[GGA-PBE] Hf1 O6 Sn1 Zn2 (space group Cm): ZnSnO3–ZnHfO3 mixing energy (C2/m endmembers as reference) = 3.931 meV atom⁻¹